Computed values

Task: estimate the DFT (r2SCAN) result for YFe<sub>4</sub>B<sub>12</sub> in No. 71.
Answer: bulk elastic modulus 111 GPa

Q: What does DFT (r2SCAN) give for VSiP in No. 129?
A: The bulk elastic modulus is 174 GPa.

Task: estimate the DFT (r2SCAN) result for Pt<sub>3</sub>As<sub>2</sub>P<sub>4</sub> in No. 61.
Answer: bulk elastic modulus 177 GPa

Task: estimate the DFT (PBE) result for VCrB in No. 63.
Answer: bulk elastic modulus 264 GPa